{"formula": "HCO* → CO* + H* on Rh(100)", "xc": "rev-vdW-DF2", "remark": "this method missed its lab check", "activation barrier from the adsorbed reactant [eV]": 0.51}
{"formula": "O2 Si1", "sg": "No. 92", "case": "α-cristobalite structure, in tension along [001], other stresses relaxed", "xc": "DFT (r2SCAN)", "remark": "past the peak, where the crystal may have given way; past the first instability in r2SCAN", "transverse strain (perpendicular to the load and to [100], at 52.5% tensile strain) [%]": -8.3}
{"formula": "O1 Zn1", "case": "N_{O}, charge +1, 2 unpaired electrons", "xc": "DFT (PBEsol)", "remark": "from a small supercell, whose images affect the defect strongly", "distance from N to Zn (the 3 nearest Zn) [Å]": 1.94, "distance from N to Zn (the 4th nearest Zn) [Å]": 1.96}
{"formula": "Si vacancy with added H near the interface of pseudomorphic Si0.75Ge0.25 on Si(001)", "case": "3.4 Å into the Si from interface 1", "xc": "hybrid DFT (HSE06)", "remark": "one site in one model; a nearby site is lower; a lower state of another sort isn't counted; not checked against measurements", "binding energy (positive if bound) relative to interstitial H 6.8 Å into the Si (Fermi level at the VBM of Si0.75Ge0.25) [eV]": 1.93, "binding energy (positive if bound) relative to interstitial H 6.8 Å into the Si (Fermi level at mid-gap of Si0.75Ge0.25) [eV]": 2.39}
{"formula": "gaseous Ti(OtBu)4", "case": "name: tetrakis(tert-butoxo)titanium", "xc": "ωB97M-V//ωB97X-D3(BJ)", "O 2p share of the orbital emptied by vertical ionization [%]": 74, "C 2p share of the orbital emptied by vertical ionization [%]": 19, "root-mean-square radius of the orbital emptied by vertical ionization [Å]": 2.1}
{"formula": "HfOF2 in the amorphous phase", "case": "reaction Hf* + 4 F* + 3 C2H6(g) → Hf vacancy + HfF(C2H5)3(g) + 3 HF(g) at a top Hf atom (originally bonded to 6 F), 1.39 nm² cell", "xc": "HSE06-D3(BJ)//r2SCAN+rVV10", "remark": "r2SCAN+rVV10 missed its lab check on which materials etch; one site of one small amorphous model", "overall reaction energy per atom removed [eV]": 9.68}
{"formula": "reactant complex of the gas-phase ligand exchange Co(tmeda)Cl2 + Al(C2H5)3 → Co(tmeda)(C2H5)Cl + Al(C2H5)2Cl", "case": "quartet; tmeda: tetramethylethylenediamine", "xc": "PW6B95-D3(BJ)//ωB97X-D3(BJ)", "remark": "not checked against measurements", "enthalpy at 298 K relative to the separated reactants [kJ/mol]": -84.0}
{"formula": "the aqueous cleavage of the Si-P bond of Si(OH)3-PH2 (a cluster model of phosphorus-doped silicon) by water", "case": "3 further explicit waters, in pure water, an alternative to the lowest path found, direct path with no adduct", "xc": "ωB97M-V/C-PCM//B3LYP-D4", "remark": "this method missed its lab check", "Gibbs energy barrier at 25 °C (largest rise from the reactants or any minimum reached first) [kJ/mol]": 118.2}
{"formula": "reactant-side complex (gas-phase protolysis, Sn(CH3)(OH)3 + H2O → Sn(OH)4 + CH4)", "case": "singlet", "xc": "ωB97M-V//ωB97X-D3(BJ)", "remark": "not checked against measurements", "enthalpy at 298 K relative to the separated reactants [kJ/mol]": -41.8}
{"formula": "Ga-Zn-O in the amorphous phase (Ga:Zn at. ratio 1:5)", "case": "O atom (bonded to 4 Zn; 3.83 Å from the defect) at interstitial H (charge -1; as H on metal; nearest metals Zn at 1.6 Å, Zn at 1.7 Å, Zn at 3.1 Å, Zn at 3.5 Å and Ga at 3.5 Å)", "xc": "LAK on r2SCAN geometries", "remark": "such values missed their lab check; a learned potential made the glass; usually not the lowest form at this charge; includes a lasting rearrangement of the glass; the sign means little, as η is near 1", "quadrupole coupling C_Q of ¹⁷O [MHz]": 2.27}
{"formula": "Cl adatom on Br-precovered, Si-terminated TaSi2(10-12) (7.9 Br/nm²)", "case": "1.53 nm² cell", "xc": "optB88-vdW//rev-vdW-DF2", "remark": "the same calculation in rev-vdW-DF2 missed its lab check on clean surfaces; the surface itself rearranges; the layer rearranges into a lower form than its reference; may include a further rebuilding of the surface", "adsorption energy (negative if bound) [eV]": -2.77, "change in adsorption energy from the clean surface (positive if weaker) [eV]": 0.80}
{"formula": "Ru", "sg": "No. 194", "case": "randomly distributed substitutional Pd on Ru sites, 12.0 per 100 lattice sites", "xc": "DFT (PBEsol)", "typical distance from Pd to the nearest Pd [Å]": 2.68, "typical distance from Pd to the nearest Ru [Å]": 2.64, "typical distance from Ru to the nearest Ru [Å]": 2.60}
{"formula": "NH4⁺-assisted Si–N cleavage by aqueous HF2⁻ in the Si(CH3)(NH2)2-NHSiH3 model of SiCN", "case": "3 further explicit waters, etchant at 1 mol/L, its parts already together, associative path", "xc": "PBE0-D3(BJ)/SMD//B3LYP-D4", "remark": "this method missed its lab check; probably overstates the barrier, as another protonated group would leave first; another path, with a much lower barrier, may be taken instead; ωB97M-V's Si-N barriers are far below those from measured etch rates", "Gibbs energy barrier at 25 °C (largest rise from the reactants or any minimum reached first) [kJ/mol]": 37.5, "log10 of the Eyring rate per bond in s⁻¹ (25 °C, 1 mol/L of preassociated etchant)": 6.2}
{"formula": "Si(111) surface covered with adsorbed hydrogen", "case": "reaction GeCl2(g) + H* → GeHCl2* (insertion in a surface bond) at a surface Si atom, 1.15 nm² cell", "xc": "ωB97M-V//r2SCAN+rVV10", "remark": "not checked against measurements", "activation barrier (from the adsorbed state) [eV]": 1.22, "transition-state energy (relative to the separated reactants) [eV]": 0.86, "reverse barrier [eV]": 1.73, "overall barrier (largest rise from any state to a later one) [eV]": 1.22}
{"formula": "monoclinic HfO2", "sg": "P21/c", "case": "Sc on Hf's site next to W on Hf's site, charge 0, spin 1/2, about C1 symmetry, nucleus: Hf with 7 O at 2.04 to 2.29 Å, 3.39 Å from the atom with the most spin", "xc": "PBEsol on HSE06 geometries", "remark": "hardly checked against measurements for such a metal; the isotropic part lacks core polarization", "isotropic ¹⁷⁷Hf hyperfine coupling a [MHz]": 6.11, "axial ¹⁷⁷Hf hyperfine coupling b (A∥ = a + 2b) [MHz]": 0.90}
{"formula": "gaseous Ga(OSiH3)", "case": "name: (siloxo)gallium", "xc": "G0W0@ωB97X-D3(BJ)//ωB97X-D3(BJ)", "remark": "not checked against measurements", "binding energy of occupied level 2 (counted from the highest, with levels of like energy grouped) [eV]": 11.1, "binding energy of occupied level 3 (counted from the highest, with levels of like energy grouped) [eV]": 13.2, "binding energy of occupied level 4 (counted from the highest, with levels of like energy grouped) [eV]": 15.0, "binding energy of occupied level 5 (counted from the highest, with levels of like energy grouped) [eV]": 18.0, "binding energy of occupied level 6 (counted from the highest, with levels of like energy grouped) [eV]": 26.4, "binding energy of occupied level 7 (counted from the highest, with levels of like energy grouped) [eV]": 29.6}
{"formula": "reactant-side complex (gas-phase protolysis, RhCl(CO)2 + CH3SH → Rh(CH3S)(CO)2 + HCl)", "case": "singlet", "xc": "ωB97M-V//ωB97X-D3(BJ)", "remark": "not checked against measurements", "enthalpy at 298 K relative to the separated reactants [kJ/mol]": -131.7}
{"formula": "(0001) face of beta-Si3N4 bearing 6.0 OH and 6.0 NH species per square nanometre", "case": "C atom (in C12H33N4Zr; bonded to 3 H and C; C-C 1.53 Å; one of 3 alike) of reacted Zr(NEtMe)4 (turned into C12H33N4Zr (with H from the slab, on O)), coverage 0.67 per nm²", "xc": "r2SCAN ΔSCF on r2SCAN+rVV10 geometries", "remark": "not checked against measurements; the surface is metastable, as it has a lower form; other products may be lower", "core-level C 1s binding-energy shift (relative to C bonded to 3 H and C in gaseous Zr(NEtMe)4) [eV]": -0.07, "initial-state part of the C 1s shift (relative to C bonded to 3 H and C in gaseous Zr(NEtMe)4) [eV]": 0.62, "final-state (screening) part of the C 1s shift (relative to C bonded to 3 H and C in gaseous Zr(NEtMe)4) [eV]": -0.69}
{"formula": "Ni(dmap) adsorbed on Al-terminated Ni2Al3(10-11)", "case": "dmap: 1-dimethylamino-2-propoxide", "xc": "rev-vdW-DF2", "net Bader charge on the adsorbate [e]": -2.59, "work function change on adsorption (one adsorbate per 1.21 nm²) [eV]": -1.04, "highest harmonic wavenumber of the adsorbate [cm-1]": 3042}
{"formula": "non-crystalline In–Ga–Zn oxide with [In]:[Ga]:[Zn] = 1:2:1", "case": "O atom (bonded to 3 Ga; 2.48 Å from the defect) at an O vacancy holding one H (charge -1; as H on metal; the missing O was bonded to 1 In, 1 Ga and 1 Zn; nearest metals Ga at 1.8 Å, Zn at 2.1 Å, In at 2.6 Å, Zn at 3.0 Å and Ga at 3.2 Å)", "xc": "LAK on r2SCAN geometries", "remark": "such values missed their lab check; a learned potential made the glass; it may ionize in a larger cell; metals trap two of the electrons, and in HSE06 such forms are almost never as stable as charge +1", "quadrupole coupling C_Q of ¹⁷O [MHz]": 5.46}
{"formula": "non-crystalline In–Ga–Zn oxide with [In]:[Ga]:[Zn] = 2:1:3", "case": "Ga atom (bonded to 5 O; to 4 O without the defect; 3.85 Å from the defect) at interstitial H (charge -1; as H on metal; nearest metals Zn at 1.7 Å, Zn at 1.9 Å, Zn at 2.5 Å, Zn at 2.8 Å and Zn at 3.1 Å)", "xc": "DFT (r2SCAN)", "remark": "such values missed their lab check; a learned potential made the glass; usually not the lowest form at this charge; includes a lasting rearrangement of the glass", "quadrupole coupling C_Q of ⁷¹Ga [MHz]": -7.6, "field-gradient asymmetry η": 0.25}
{"formula": "4H-SiC", "case": "Mo_{Si}, 4H polytype, charge -1, spin 3/2, on the quasi-cubic site of Si, about Cs symmetry, nucleus: Si with 4 C at 1.85 to 1.92 Å, 3.12 Å from the atom with the most spin", "xc": "PBEsol on HSE06 geometries", "net spin on the atom (in its Voronoi cell) [electrons]": 0.054}
{"formula": "Cd1 Te1", "sg": "No. 216", "case": "in uniaxial strain normal to (100), lateral lattice held", "xc": "DFT (PBEsol)", "remark": "not checked against measurements; in r2SCAN an instability sets in before the peak", "ideal strength in uniaxial strain (first peak of the true stress) [GPa]": 11.6, "engineering tensile strain at the peak stress [%]": 48}
{"formula": "bare InP(110) surface", "case": "reaction GeH4(g) → GeH3* + H* (dissociative adsorption; GeH3 goes to the In atom and H to the P atom) at two bonded surface atoms (bare In and bare P), 1.47 nm² cell", "xc": "ωB97M-V//r2SCAN+rVV10", "remark": "r2SCAN+rVV10 missed its lab check on barriers", "activation barrier (from the adsorbed state) [eV]": 1.61, "transition-state energy (relative to the separated reactants) [eV]": 1.22, "reverse barrier [eV]": 1.68, "overall barrier (largest rise from any state to a later one) [eV]": 1.61}